First-principles data

When those unreacted N-H bonds that were held in place (10 per cell) around the step N-H* + Hf(NMe2)4 → N-Hf(NMe2)3* + HNMe2 on AlN(10-10), with one NH2 on each top Al and one H on each top N (0.9 nm² cell) is calculated with finite-field PBEsol (remark: not checked against measurements; each bond is taken as a local mode), the summed infrared intensity of their stretches (before the step, field normal to the surface) is 140 km/mol. We ran finite-field PBEsol on those unreacted O-H bonds that were held in place (3 per cell) around the step O-H* + MoCl5 → O-MoCl4* + HCl on Q³ α-cristobalite SiO2(101) surface (4.9 SiOH nm⁻²) (1.6 nm² cell) (remark: not checked against measurements; each bond is taken as a local mode) and found that its summed infrared intensity of their stretches (before the step, field normal to the surface) is 23 km/mol.